Computed values

EuGdAlO4 [I4mm]; r²SCAN; magnetization: 0.002 T; Fermi-level spin polarization: -76 %
NbCoP [Pnma]; r²SCAN; magnetization: 0.23 T; Fermi-level spin polarization: 17 %
K3NaNp2O6 [C2/c]; r2SCAN+U; magnetization: 0.35 T
Hf3Fe2Ir [P4/mmm]; r²SCAN; magnetization: 0.13 T; Fermi-level spin polarization: 52 %
CoNi3Pd [P21/m]; r²SCAN; magnetization: 0.90 T; Fermi-level spin polarization: -77 %
Sr3Al2ZrO9 [P-3m1]; r²SCAN; magnetization: 0.13 T; Fermi-level spin polarization: -84 %
LaMg2InSi [I4mm]; r²SCAN; magnetization: 0.030 T; Fermi-level spin polarization: -4 %
Sr8Rh3TiO16 [I-42m]; r²SCAN; magnetization: 0.091 T; Fermi-level spin polarization: -100 %
Bi2ScIrO8 [Cmmm]; r²SCAN; magnetization: 0.10 T; Fermi-level spin polarization: -4 %
Fe5As4 [I4/m]; r²SCAN; magnetization: 1.00 T; Fermi-level spin polarization: 12 %
CuPdP2O7 [C2/c]; r²SCAN; magnetization: 0.087 T
La5Zn2Sb [I4/mcm]; r²SCAN; magnetization: 0.030 T; Fermi-level spin polarization: -9 %
ZnTiSn(PO4)3 [R3c]; r2SCAN+U; magnetization: 0.052 T
TaCo [P63/mmc]; r²SCAN; magnetization: 0.21 T; Fermi-level spin polarization: -42 %
CrIrAl5 [P4/mmm]; r²SCAN; magnetization: 0.35 T; Fermi-level spin polarization: 18 %
BaYCo4O7 [Cc]; r2SCAN+U; magnetization: 0.066 T
Ti3In [Pm-3m]; r²SCAN; magnetization: 0.72 T; Fermi-level spin polarization: 27 %
Ce5AsS4 [I4/mmm]; r²SCAN; magnetization: 0.17 T; Fermi-level spin polarization: 22 %
AgMnCrS4 [Imma]; r²SCAN; magnetization: 0.54 T; Fermi-level spin polarization: 98 %
Bi6NpO12 [R-3]; r2SCAN+U; magnetization: 0.038 T
SrGaPuO5 [C2/c]; r²SCAN; magnetization: 0.29 T
spinel CuCr2Se4; r²SCAN; magnetization: 0.44 T; Fermi-level spin polarization: 52 %; vs measured: saturation moment per atom 0.706 μB (spinel, 4 K)
CoPdPt2 [P4/mmm]; r²SCAN; magnetization: 0.63 T; Fermi-level spin polarization: -51 %
Ag3P2S8 [P-3m1]; r2SCAN+rVV10; magnetization: 0.10 T; Fermi-level spin polarization: -9 %
Ba3U2NpO9 [P-3m1]; r2SCAN+U; magnetization: 0.31 T
MnTiMoO6 [P42nm]; r2SCAN+U; magnetization: 0.61 T
IrSi64 [P-43m]; r²SCAN; magnetization: 0.008 T; Fermi-level spin polarization: -73 %
Tl2HgPu3O12 [P-1]; r2SCAN+U; magnetization: 0.072 T
Fe10O9F11 [P1]; r2SCAN+U; magnetization: 0.035 T
Ni2RhCu [I4/mmm]; r²SCAN; magnetization: 0.57 T; Fermi-level spin polarization: -57 %
NbNi3Se4 [P-43m]; r²SCAN; magnetization: 0.21 T; Fermi-level spin polarization: -98 %
C12H8Cl2CoN4 [Fdd2]; r2SCAN+rVV10; magnetization: 0.11 T